First-principles data

We ran ωB97M-V//ωB97X-D3(BJ) on the gas-phase dissociative electron attachment e⁻ + GaMe2(SiMe3) → GaMe2⁻ + SiMe3 (remark: not checked against measurements) and found that its thermochemical onset at 0 K is 2.00 eV.